[PBEsol ΔSCF on r²SCAN+rVV10 geometries] dried non-crystalline SiO2 with strained, surface-exposed Si and free OH at an areal density of 1.4 nm⁻², C atom (bonded to 3 H and Si; C-Si 1.84 Å) of intact adsorbed SiMe2(NMe2)2, coverage 0.69 per nm² (remark: not checked against measurements; one small patch, and a learned potential made the glass; the surface is metastable, as it has a lower form): carbon 1s core-level shift (CLS) vs. the C atom with 3 H and one Si as nearest neighbours in the free SiMe2(NMe2)2 molecule = 0.60 eV